Calculated properties

According to RPBE ΔSCF on r2SCAN+rVV10 geometries, a surface Al atom (bonded to 8 Al, and to C of the adsorbate; 0.3 Å above the adsorbate-free surface's top heavy atom) beside intact adsorbed hexafluorobutadiene on bare Al(111) (coverage 0.91 per nm²) (remark: its lab check passed, but had no case like this; at best metastable, as a reacted form is lower) has an Al 2p3/2 BE (vs. E_F, one-point calibration to experiment) of 72.59 eV and an Al 2p3/2 binding energy shift relative to the substrate peak of -0.06 eV. At the r2SCAN ΔSCF on r2SCAN+rVV10 geometries level, a surface Al atom (bonded to 3 O, and to C of the adsorbate; 0.3 Å below the adsorbate-free surface's top heavy atom) beside intact adsorbed CO on pristine am-Al2O3 surface (adsorbate coverage of 0.90 per nm²) (remark: one small patch, and a learned potential made the glass; its calibration, in a metal, may not carry over) shows an Al 2p3/2 binding energy (referenced to the vacuum level of the adsorbate-free surface, calibrated to one measured line) of 79.77 eV.